Calculated properties

## adsorbate-free W(110), Ti atom (in Cl2Ti; bonded to 2 Cl, and to 4 W of the surface) of the adsorbed product of the step TiCl3* → TiCl2* + Cl* (earlier: TiCl4 dissociates at its bond to Cl), coverage 0.88 per nm²
RPBE ΔSCF on r2SCAN+rVV10 geometries results
remark: its lab check passed, but had no case like this; its calibration, in a metal, may not carry over; the product may have lower forms; less sure for a transition metal in a compound
Ti 2p3/2 BE (vs. E$_F$, one-point calibration to experiment): 453.95 eV

## bare Ru(0001), Ti atom (bonded to 4 I, and to Ru of the surface) of intact adsorbed TiI4, coverage 0.99 per nm²
PBEsol ΔSCF on r2SCAN+rVV10 geometries results
remark: its lab check passed, but had no case like this; partly dissociated, with a bond stretched by over 18%; its calibration, in a metal, may not carry over; at best metastable, as a reacted form is lower; less sure for a transition metal in a compound
Ti 2p3/2 BE (vs. E$_F$, one-point calibration to experiment): 454.25 eV

## hydroxylated wurtzite ZnO(10-10), with 3.0 terminal OH, 3.0 bridging OH and 3.0 H2O per nm², Ti atom (in Cl3Ti; bonded to 3 Cl, and to 2 O of the surface) of the adsorbed product of the step O-H* + TiCl4 → O-TiCl3* + HCl, coverage 0.75 per nm²
PBEsol ΔSCF on r2SCAN+rVV10 geometries results
remark: its lab check passed, but had no case like this; its calibration, in a metal, may not carry over; the product may have lower forms; less sure, as electrons probably drifted into a level that the hole pulls down; less sure for a transition metal in a compound
Ti 2p3/2 binding energy (referenced to the vacuum level of the adsorbate-free surface, calibrated to one measured line): 461.37 eV

## hydroxylated (001) face of anatase-phase TiO$_2$ bearing 4.7 terminal OH groups per square nanometer, surface Ti atom (bonded to 5 O, and to F of the adsorbate; 1.3 Å below the adsorbate-free surface's top heavy atom; one of 2 alike) beside reacted F2 (split into 2 × F (on Ti)), coverage 0.78 per nm²
HSE06 ΔSCF on r2SCAN+rVV10 geometries results
remark: its lab check passed, but had no case like this; the real surface's full reconstruction is left out; its calibration, in a metal, may not carry over; other products may be lower; less sure for a transition metal in a compound
Ti 2p3/2 binding energy (referenced to the vacuum level of the adsorbate-free surface, calibrated to one measured line): 463.81 eV

## orthorhombic Hf$_{0.5}$Zr$_{0.5}$O$_2$ thin film between (111)-oriented TiN electrodes, Ti atom (bonded to 2 O at 1.97 to 2.21 Å, 3 N at 1.99 to 2.10 Å and 1 F at 2.22 Å; bonded to the added F; in the electrode's outer plane that the polarization points towards) at interstitial F (1.1 Å outside the electrode's outer plane that the polarization points towards) in a stack
PBEsol ΔSCF on r2SCAN geometries results
remark: atoms' shifts narrowly missed their lab check; one small model of the interface; the stack's own moments are left out
Fermi-level-referenced Ti 2p3/2 binding energy (calibrated with one measured line): 455.34 eV
Ti 2p core-electron binding energy (CEBE) minus its mean inside the electrode without the defect: -0.23 eV
initial-state Ti 2p CLS vs. the mean electrode-interior line without the defect: -0.21 eV
core-hole relaxation part of the Ti 2p chemical shift with respect to the average line inside the electrode in the pristine structure: -0.02 eV

## TiSi$_2$(001) (Strukturbericht C54, clean surface), surface Ti atom (bonded to 8 Si, and to P of the adsorbate; 0.1 Å below the adsorbate-free surface's top heavy atom) beside intact adsorbed PCl3, coverage 0.64 per nm²
PBEsol ΔSCF on r2SCAN+rVV10 geometries results
remark: its lab check passed, but had no case like this; the thin slab distorts; the surface is metastable, as it has a lower form; its calibration, in a metal, may not carry over; at best metastable, as a reacted form is lower
Ti 2p3/2 BE (vs. E$_F$, one-point calibration to experiment): 453.43 eV

## a-Ta$_2$O$_5$ functionalized with OH at 4.7 groups/nm², Ti atom (in C9H21O3Ti; bonded to 3 O, and to 3 O of the surface) of the adsorbed product of the step O-H* + Ti(OiPr)4 → O-Ti(OiPr)3* + iPrOH, coverage 0.79 per nm²
r2SCAN ΔSCF on r2SCAN+rVV10 geometries results
remark: its lab check passed, but had no case like this; one small patch, and a learned potential made the glass; the surface is metastable, as it has a lower form; its calibration, in a metal, may not carry over; the product may have lower forms; less sure for a transition metal in a compound
Ti 2p3/2 binding energy (referenced to the vacuum level of the adsorbate-free surface, calibrated to one measured line): 462.38 eV

## amorphous HfO$_2$ layer between (001)-oriented Ti$_3$AlC electrodes, Ti atom (bonded to 1 O at 2.08 Å, 1 C at 2.10 Å and 4 Al at 2.73 to 3.08 Å; bonded to the added O; 1.8 Å into the electrode from the electrode's outer plane) at O on C's site (2.0 Å into the electrode from the electrode's outer plane) in a stack
LAK ΔSCF on r2SCAN geometries results
remark: atoms' shifts narrowly missed their lab check; one small model of the interface; the stack's own moments are left out
Fermi-level-referenced Ti 2p3/2 binding energy (calibrated with one measured line): 454.28 eV
Ti 2p core-electron binding energy (CEBE) minus its mean inside the electrode without the defect: 0.11 eV

## TiN(100) (clean surface), surface Ti atom (bonded to H and 5 N, and to Si of the adsorbate; 0.1 Å below the adsorbate-free surface's top heavy atom) beside intact adsorbed SiH3, coverage 0.86 per nm²
r2SCAN ΔSCF on r2SCAN+rVV10 geometries results
remark: its lab check passed, but had no case like this; its calibration, in a metal, may not carry over
Ti 2p3/2 BE (vs. E$_F$, one-point calibration to experiment): 454.87 eV

## adsorbate-free Mo(110), Ti atom (in C4H12N2Ti; bonded to 2 N, and to 2 Mo of the surface) of the adsorbed product of the step Ti(NMe2)3* → Ti(NMe2)2* + NMe2* (earlier: Ti(NMe2)4 dissociates at its bond to NMe2), coverage 0.89 per nm²
RPBE ΔSCF on r2SCAN+rVV10 geometries results
remark: its lab check passed, but had no case like this; its calibration, in a metal, may not carry over; the product may have lower forms; less sure for a transition metal in a compound
Ti 2p3/2 BE (vs. E$_F$, one-point calibration to experiment): 453.97 eV

## MIM structure with a monoclinic ZrO$_2$(010) dielectric and TiN(001) electrodes, Ti atom (bonded to 4 N at 2.04 to 2.14 Å and 1 O at 2.23 Å; 3.3 Å from the defect's centre; in the electrode's outer plane) at Al on N's site (2.4 Å into the monoclinic ZrO2(010) from the electrode's outer plane) in a stack
PBEsol ΔSCF on r2SCAN geometries results
remark: atoms' shifts narrowly missed their lab check; one small model of the interface; the stack has a lower, rebuilt form; includes a wider rearrangement of the stack; atoms move off their sites; the stack's own moments are left out
Fermi-level-referenced Ti 2p3/2 binding energy (calibrated with one measured line): 455.27 eV
Ti 2p core-electron binding energy (CEBE) minus its mean inside the electrode without the defect: -0.29 eV
initial-state Ti 2p CLS vs. the mean electrode-interior line without the defect: -0.28 eV
core-hole relaxation part of the Ti 2p chemical shift with respect to the average line inside the electrode in the pristine structure: -0.01 eV

## monoclinic HfO$_2$(010) sandwiched between TiN(001) electrodes with an excess of 7.5 O atoms/nm², Ti atom (bonded to 1 O at 1.81 Å and 5 N at 2.04 to 2.21 Å; 2.7 Å from the defect's centre; in the electrode's outer plane) at H on O's site (2.0 Å into the monoclinic HfO2(010) from the electrode's outer plane) in a stack
r2SCAN ΔSCF results
remark: atoms' shifts narrowly missed their lab check; one small model of the interface; includes a wider rearrangement of the stack; atoms move off their sites
Fermi-level-referenced Ti 2p3/2 binding energy (calibrated with one measured line): 455.83 eV
Ti 2p core-electron binding energy (CEBE) minus its mean inside the electrode without the defect: 0.69 eV

## adsorbate-free Co(0001), Ti atom (bonded to 4 Cl, and to Co of the surface) of intact adsorbed TiCl4, coverage 1.19 per nm²
r2SCAN ΔSCF on r2SCAN+rVV10 geometries results
remark: its lab check passed, but had no case like this; its calibration, in a metal, may not carry over; about the mean of a spin-split line; less sure for a transition metal in a compound
Ti 2p3/2 BE (vs. E$_F$, one-point calibration to experiment): 454.05 eV